Computed values

HSE gives CaY2Cu (P4/mmm) a calculated band gap of 0.00 eV.
HISS predicts that a (100)-oriented slab of CaRuSn (with a thickness of about 9 Å, orientation given in the ordered crystal's own axes) has a calculated band gap of 0.00 eV.
GGA-PBEsol gives La₃Co₃Bi (P6₃/m, hexagonal) a calculated band gap of 0.00 eV.
LDA predicts that CsRbInBiI6 (R3) has a calculated band gap of 0.44 eV.
HSE predicts that ScHfIrPd(110) (F4̄3m, cubic) (9.2-Å-thick slab) has a calculated band gap of 0.00 eV.
GGA-PBEsol predicts that a (101̄0)-oriented slab of Zr₂NiZn₃ (around 9 Å in thickness, indices relative to the ordered structure's axes, outermost Zn exchanged for Hg) has a calculated band gap of 0.00 eV.
PBEsol+DMFT predicts that KFeMo₂O₈ (P3̄m1, trigonal) has a calculated band gap of 3.20 eV.
HSE gives the (10-10) surface of Pd2Te3 (P-3m1) (7.1 Å film) a calculated band gap of 0.00 eV.
LDA predicts that PtSi(101) (I4/mcm, tetragonal) (8.0-Å-thick slab) has a calculated band gap of 0.00 eV. In the lab, bulk PtSi (B31, Pnma) shows a band gap of 0 eV (a metal, no gap).
HSE predicts that Zn₂SnO₄(110) (Cmmm, orthorhombic) (4.8-Å-thick slab) has a calculated band gap of 3.34 eV.
HISS gives Ca₂AuGa(010) (Amm2, orthorhombic) (4.1-Å-thick slab) a calculated band gap of 0.00 eV.
HSE gives Sc₂Pd₂Sn(100) (P4/mbm, tetragonal) (3.7-Å-thick slab) a calculated band gap of 0.00 eV.